First-principles data

diamond cubic Si (Fd-3m), Se on Si's site, neutral; PBEsol (remark: rough, as its electronic state depends on the k-points; the force constants are rough; sensitive to a small gap between the defect's levels); on-site force constant of Se (softest direction) 6.0 eV/Å²; on-site force constant of Se (intermediate direction) 6.0 eV/Å²; on-site force constant of Se (stiffest direction) 7.5 eV/Å²